DFT results

Li₂TeBr₆ (space group P3̄1m) was studied in r2SCAN+rVV10, where its average volume per atom equals 27.3 Å³/atom.